First-principles data

Compound, Symmetry, Case, Functional, Remark, Result
W₂IrRh(110) slab, P4/mmm, 7.7 Å thick layer, DFT (r2SCAN), -, density of states N(E) averaged over approximately E_F ± 0.2 eV 0.936 states/eV per atom
YGaAl6N8, P-42m, "neutral Al vacancy (site 1 of 3), 32-atom cell", DFT (r2SCAN), "doubtful: the cell, or its vacuum, may be too small for this result", cell spin magnetic moment 1 μB; largest local magnetic moment (spin contribution) 0.391 μB
CdHg2Zn2Te5, R3m, -, Stillinger-Weber (force field), -, Voigt–Reuss–Hill shear modulus 17.74 GPa; Hill Young's modulus E_H 47.30 GPa; elastic modulus C11 77.79 GPa; elastic modulus C12 36.86 GPa; elastic modulus C13 31.81 GPa; elastic modulus C33 69.95 GPa
Ga₈NP₇, R3, "V_P⁰ (site 3 of 3), 32-atom supercell, referenced to the pure elements", WC, doubtful: it includes the strain energy of another functional's geometry, formation energy 1.50 eV